Simulation summary

hybrid DFT (HSE06) run on V_O–H complex near the a-ZrO2/a-Al2O3 interface, 0.6 Å into the amorphous ZrO2 from interface 1 (remark: one site in one model; a lower structure may be missing; the passivant doesn't stay bonded at the defect; a nearby site is lower; a lower state of another sort isn't counted; includes a wider rearrangement of the stack; its depth differs with its charge; not checked against measurements) finished: ΔE of the passivation reaction with H2 molecules as reference, EF = midgap of a-ZrO2 (ΔE < 0 exothermic) = -0.37 eV
DFT (r2SCAN) run on Si on Zn's site with added H near the interface of amorphous Al2O3 on ZnO(11-20), 2.4 Å into the ZnO from interface 1 (remark: one site in one model; not checked against measurements) finished: ΔE(passivation) with H2 molecules as the source or sink of atoms, for εF at midgap in ZnO (negative values exothermic) = -0.08 eV